Computed values

According to rev-vdW-DF2, the reaction SiH2I2* → SiHI2* + H* on Si-terminated tetragonal WSi2(112) precovered with 4.8 CH3 per nm² (1.24 nm² cell) (remark: not checked against measurements; the surface itself rearranges; the layer rearranges into a higher form than its reference, and a lower one may exist) has a ΔrE for separately adsorbed species of -0.23 eV. At the B3LYP-D4/C-PCM level, the fourth transition state in the aqueous oxidation of the Ge-Si bond of GeH(OH)2-SiH3 (a cluster model of SiGe) by H2O2 with HCl (3 further explicit waters, etchant at 1 mol/L, its parts already together, multistep oxidation; at this point: Ge-O forms, O-O breaks and 2 H transfers) shows an internuclear distance of the scissile Ge–Si bond to the leaving group of 4.905 Å, a magnitude of the imaginary vibrational frequency of 444 cm-1, a length of the partially formed Ge-O bond of 2.449 Å and an angle between the forming bond and the leaving-group bond of 15 deg. At the ωB97M-V/SMD//B3LYP-D4 level, the aqueous cleavage of the Si-N bond of SiF3-NHSiH3 (a cluster model of silicon nitride) by water (4 further explicit waters, in pure water, associative path) (remark: this method missed its lab check) shows an E_elec(PC) rel. to isolated reactants of -113.6 kJ/mol. At the ωB97X-D3(BJ) level, the gas-phase ligand-exchange TS for ReF6 + AlCl3 → ReClF5 + AlCl2F (doublet path, step 2 of 2) shows a magnitude of the imaginary vibrational frequency of 76 cm-1, a net Hirshfeld charge on the first reactant moiety of -0.05 e and a net spin population on the first reactant fragment of 0.97. According to optB86b-vdW, a bilayer van der Waals heterostructure of MgCl2 on PtSe2 in the antiparallel AbC AcB configuration (stacking sequence read from the bottom up, capital letters denote anions, lattice-matched by strain) (remark: not checked against measurements) has a valence band edge referenced to the upper vacuum level of -5.552 eV and a conduction band minimum relative to the top vacuum level of -4.252 eV. At the HSE06 level, a Mo_{Ga} center in zincblende GaAs (global-minimum configuration found for each charge state) (remark: the spin is unsure) shows a minimum principal component of the elastic dipole tensor for q = 0 (positive = expansive) of 0.8 eV, a second-largest principal component of the elastic dipole tensor for charge state 0 (positive if the defect expands the lattice) of 0.8 eV and a highest principal component of the elastic dipole tensor, P_max (charge state 0, positive for expansion of the host) of 1.9 eV. At the optB86b-vdW level, a bilayer of GaSe-type In2SeTe (Te-In-In-Se from the bottom) on GaSe-type In2SeTe (Se-In-In-Te from the bottom) sliding from AbbA BccB to AbbA CaaC stacking (sites lettered from the bottom, anions in capitals) (remark: not checked against measurements; sensitive to the choice of valence shells) shows an EDW (shear wall, FK model) of 0.643 eV/nm, a Frenkel-Kontorova tensile soliton energy of 1.058 eV/nm and a Frenkel–Kontorova width of a tensile-type domain wall of 5.38 nm. According to HSE06 ΔSCF, an O atom (bonded to 1 H at 0.97 Å and 3 Zr at 2.17 to 2.66 Å; bonded to the added H; 2.0 Å into the amorphous ZrO2 from the interface) at interstitial H (charge +1; 2.4 Å into the amorphous ZrO2 from the interface) in a stack of amorphous ZrO2/amorphous Al2O3 heterostructure (remark: atoms' shifts narrowly missed their lab check; one small model of the interface) has an O 1s core-level shift relative to the same atom in the defect-free structure of 2.02 eV. At the r2SCAN+rVV10 level, the band of the symmetric C-H stretch of CH3 bonded to Al (one mode per cell) at the reacting site after the step AlMe2(OiPr) → AlMe(OiPr)* + Me* on adsorbate-free Mo(110) (computational cell 1.1 nm² in area) (remark: such values missed their lab check in r2SCAN+rVV10; the product may have lower forms) shows a wave number (harmonic) of 3001 cm-1, an anharmonic frequency (Morse estimate) of 2874 cm-1 and a harmonic wavenumber after deuteration (H → D) of 2154 cm-1. According to LC-ωPBE-D3(BJ)/SMD//B3LYP-D4, Si–N bond hydrolysis of the Si₃N₄ cluster model Si(NH2)3–N(SiH3)2 in water, assisted by CH₃COOH (extra explicit waters: 3, etchant: 1 M, mechanism: associative) (remark: this method missed its lab check) has a Gibbs free energy of the reactant complex relative to the separated reactants at 25 °C of -4.5 kJ/mol, a ΔG of the first intermediate (adduct) vs. separated reactants at 25 °C of -3.8 kJ/mol, a G(INT2, adduct) − G(separated reactants) at 25 °C of -5.8 kJ/mol, a ΔG(TS3, H transfer) vs. separated reactants at 25 °C of 5.3 kJ/mol, a Gibbs energy ΔG at 25 °C of the third intermediate (an adduct) referenced to infinitely separated reactants of -0.4 kJ/mol and a ΔG(isolated reactants → Si–N cleavage TS4) at 25 °C of 4.1 kJ/mol. According to ωB97M-V//ωB97X-D3(BJ), the product complex of the gas-phase protolysis Ir(EtCp)(CO)2 + N2H4 → Ir(NH2NH)(CO)2 + EtCpH (singlet; EtCpH: 1-ethylcyclopentadiene) (remark: not checked against measurements) has a relative enthalpy at 298 K (vs. separated reactants) of 60.9 kJ/mol. At the RPBE on rescaled rev-vdW-DF2 geometries level, inward diffusion of S at the Si/Ti-terminated Ti5Si3(0001) surface (2.1 S atoms/nm², from its most stable site on the surface to that up to 2.15 Å deep) (remark: not checked against measurements) shows an overall activation energy (no ZPE) of 2.99 eV. According to LAK on r2SCAN geometries, a Ga atom (bonded to 4 O; 3.02 Å from the defect) at interstitial H (charge +1; as a hydroxyl; nearest metals Ga at 2.3 Å, Ga at 2.4 Å, In at 2.8 Å, Ga at 3.0 Å and Ga at 3.0 Å) in amorphous indium gallium oxide with an atomic In:Ga ratio of 1:2 (remark: such values missed their lab check; a learned potential made the glass) has a ⁷¹Ga C_Q of -10.7 MHz. At the r²SCAN level, a Sc_{Hf} center in HfC (space group #225) (element-rich limits at μi = μi(pure element) or where a vacancy formation energy reaches zero, other compounds neglected) (remark: not checked against measurements) shows a solution energy of Sc under Hf-rich conditions, relative to bulk Sc of 0.21 eV and a solution energy of Sc under C-rich conditions, relative to bulk Sc of -1.24 eV. At the r2SCAN-D4/SMD//B3LYP-D4 with 12 explicit outer waters level, the aqueous equilibrium [Sn(SO4)(H2O)3] + SO4²⁻ ⇌ [Sn(SO4)2(H2O)2]²⁻ + H2O (ligand, in any protonation state: sulfate) (remark: the same calculation in ωB97M-V/SMD missed its lab check; the method's mean absolute error on like measurements is 2.9 log units) shows a log10 of the complex formation constant at 25 °C of -0.4. At the r²SCAN level, Ru (space group Fm-3m) (under a constant hydrostatic pressure of 4 GPa, in shear on (111) along [11-2], other stresses relaxed, stress and strain counted from the hydrostatic state) (remark: past the first instability in r2SCAN) shows a relative volume change at 10.5% shear strain of 0.4 %, a relative volume change at 14% shear strain of 0.7 %, a relative volume change at 17.5% shear strain of 1.1 %, a relative volume change at 21% shear strain of 1.5 % and a relative volume change at 24.5% shear strain of 1.9 %. According to LC-ωPBE-D3(BJ)/SMD//B3LYP-D4, the combined attack of H3PO4 and H3O⁺ on a Si(OSiH3)(OH)2-OH cluster representing SiO2 with Si–O bond rupture in aqueous medium (microsolvated by 3 additional H2O, c(preassociated etchant) = 1 mol/L, associative path) (remark: this method missed its lab check) has an activation free energy at 25 °C (largest rise from the reactants or any earlier minimum) of 65.3 kJ/mol and a lg(k/s⁻¹) per bond from Eyring theory at 25 °C and c(preassociated etchant) = 1 mol/L of 1.4. At the DD-PBE0 on HSE06 geometries level, Si on Hf's site next to a vacancy of Hf in HfSiO4 (space group I41/amd) (charge 0, spin 1, about C1 symmetry, nucleus: Si with 4 O at 1.59 to 1.67 Å, part of the defect, 3.97 Å from the atom with the most spin) shows a local spin population from Voronoi analysis of 0.000 electrons. At the HSE06 level, the H_{i}-W_{Hf} associate in ZrHfO4 (space group #7) (polar orthorhombic phase, Hf and Zr in alternate (001) planes, charge +1, spin 1, about C1 symmetry, nucleus: Zr with 7 O at 2.03 to 2.27 Å, 3.37 Å from the atom with the most spin) shows a local spin population from Voronoi analysis of 0.005 electrons, an integrated s spin density inside the atomic PAW sphere of 0.002 electrons and an integrated d spin density inside the atomic PAW sphere of 0.003 electrons. According to RPBE, CrSi2 (space group #180) (C40-type, [2-1-10] tensile loading, transverse and shear stresses relaxed) (remark: not checked against measurements) has an engineering tensile strain at peak stress of 17.5 %. According to HISS, a V_O filled by one H in amorphous In-Al-O, In:Al = 2:1 (average over sites) (remark: a learned potential made the glass; not checked against measurements) has a smallest single-jump barrier for metal-bonded H to form a hydroxyl group, charge state +1 of 1.31 eV. At the r2SCAN with semicore states level, an O atom (bonded to 3 In and 1 Ga at 2.00 to 2.24 Å) (the lower in coupling of 2 such) in amorphous indium gallium oxide with an atomic In:Ga ratio of 2:1 (undefected host, quenched structure no. 3) (remark: such values missed their lab check; a learned potential made the glass) shows a ¹⁷O QCC (C_Q) of -1.87 MHz. At the r²SCAN level, the H_{i}-S_{Ge} associate in diamond-cubic Ge (space group #227) (at the measured lattice, charge +1, C3v symmetry, local vibrational mode: the 3rd highest of 3, 2-fold degenerate) (remark: the cell may be too small) shows a wave number within the harmonic approximation of 306 cm-1, a harmonic frequency calculated in the 64-atom host supercell with one k-point of 305 cm-1 and a harmonic vibrational wavenumber after ³²S → ³⁴S isotopic substitution at the S atom of the defect of 302 cm-1. At the harmonic transition-state theory on r2SCAN+rVV10//rev-vdW-DF2 level, the reaction Rh(CH2CHCH2)(CO)2* → Rh(CO)2* + CH2CHCH2* on Si-terminated MnP-type RhSi(011) (axes b < a < c) precovered with 12.6 H per nm² (1.58 nm² cell) (remark: the same calculation in rev-vdW-DF2 missed its lab check on clean surfaces' barriers; the surface itself rearranges; the layer rearranges into a higher form than its reference, and a lower one may exist; only an estimate, as no saddle converged; may be too fast, as any rise to the separated fragments isn't counted) shows a log10 of the probability of reaction per impinging gas molecule at 300 °C, provided the layer does not block it of 0.0. According to LAK on r2SCAN geometries, an In atom (neighbours O at 2.10, 2.18, 2.23, 2.27 and 2.37 Å; H at 1.74 Å; nearest metal Zn at 3.14 Å; 1.74 Å from the defect) at interstitial H (charge -1; as H on metal; nearest metals In at 1.7 Å, In at 1.8 Å, In at 2.7 Å, Zn at 3.4 Å and Zn at 3.6 Å) in amorphous indium zinc oxide with an atomic In:Zn ratio of 5:1 (remark: such values missed their lab check, which had only other elements; a learned potential made the glass; usually not the lowest form at this charge) has a C_Q(¹¹⁵In) of -317 MHz and a η (EFG) of 0.62. According to r²SCAN, the N_{B}-Al_{B} associate in hexagonal BN (at the experimental lattice parameters, charge state +2) has a Bader charge of one N atom 1.0 Å from the defect center of -1.02 e, a N QTAIM charge (single atom, 1.8 Å from the defect centre, lower-valued of 2 site types there) of -2.21 e, a q_Bader(N) for one atom 1.8 Å from the defect center (higher of 2 distinct values at this distance) of 0.07 e, a Bader charge of one N atom 2.2 Å from the defect center of -1.13 e, a Bader charge of one B atom 2.2 Å from the defect center of 2.21 e and a Bader charge of one B atom 2.3 Å from the defect center of 2.21 e. At the PBEsol on rescaled r2SCAN geometries level, a free-standing 1.96 nm thick (0001) film of Ta2N (space group P-3m1) (12 atomic layers, both faces Ta-terminated and cut 1.26 Å above the next N layer, 300 K, current along [11-20]) (remark: not checked against measurements) shows a conductance per unit width in the ballistic limit (Fermi energy shifted by -0.2 eV) of 16.5 G₀/nm, a conductance per unit width in the ballistic limit (Fermi energy shifted by -0.1 eV) of 16.5 G₀/nm, a conductance per unit width in the ballistic limit (Fermi energy shifted by +0.1 eV) of 15.3 G₀/nm and a conductance per unit width in the ballistic limit (Fermi energy shifted by +0.2 eV) of 15.4 G₀/nm. According to ωB97X-D3(BJ), gaseous Ta(OH)4Cl has a permanent electric dipole moment (μ) of 1.00 D. At the LAK on r2SCAN geometries level, an In atom (bonded to 5 O; 3.86 Å from the defect) at interstitial H (charge -1; as a hydroxyl; nearest metals Ga at 2.3 Å, Ga at 2.5 Å, Ga at 2.6 Å, Zn at 2.6 Å and In at 2.6 Å) in amorphous multicomponent oxide with In, Ga and Zn cations in a mole ratio of 2:1:2 (remark: such values missed their lab check, which had only other elements; a learned potential made the glass; metals trap two of the electrons, and in HSE06 such forms are almost never as stable as charge +1; includes a lasting rearrangement of the glass; the sign means little, as η is near 1) shows a C_Q(¹¹⁵In) of -162 MHz. At the rev-vdW-DF2 level, Al(N(CH3)2)2(Me-amd)* on Al–Ru-terminated RuAl(110) (Me-amd: N,N'-dimethylacetamidinate) (remark: this method missed its lab check on binding energies) shows a free energy of adsorption with harmonic vibrational contributions at 200 °C and 10 Pa of -0.85 eV, a free energy of adsorption with harmonic vibrational contributions at 300 °C and 10 Pa of -0.46 eV and a free energy of adsorption with harmonic vibrational contributions at 400 °C and 10 Pa of -0.08 eV. According to PBEsol, S diffusion along the Σ11 (113)[1-10] symmetric tilt grain boundary in fcc Ir (remark: the same calculation in r2SCAN missed its lab check) has an Ea along [1-10], with any defect formation energy included of 2.77 eV, an Ea along [33-2], with any defect formation energy included of 3.37 eV, a change in diffusion activation energy from bulk to boundary (direction of lowest activation energy) of -0.25 eV and a difference between grain-boundary and bulk activation energies plus segregation energy (lowest-barrier direction) of -1.13 eV. According to r2SCAN+rVV10//rev-vdW-DF2, the reaction Co(iPr-amd)2* → Co(CH3CH(CH2)NC(CH3)NCH(CH3)CH3)(iPr-amd)* + H* on Co/Si-terminated CoSi(100) precovered with 10.2 H per nm² (1.56 nm² cell, iPr-amd: N,N'-diisopropylacetamidinate) (remark: the same calculation in rev-vdW-DF2 missed its lab check on clean surfaces' barriers; the energy of spin polarization is rev-vdW-DF2's; the slab's lower magnetic state isn't used; may be bound too weakly, as this method favours another spin) has a transition-state energy referenced to the vapour-phase reactant of -1.10 eV.